- tetragonal SrPd₂Si₂ (I4/mmm, #139): DFT (r2SCAN) ρ 6.40 g/cc, energy relative to competing phases -12 meV per atom, cohesive energy E_c 4.63 eV/atom, density of states at the Fermi level 0.54 per eV per atom
- Ag2BrCl3 (R-3m): DFT (r2SCAN) ρ 4.41 g/cc, energy relative to competing phases 54 meV per atom, cohesive energy E_c 2.28 eV/atom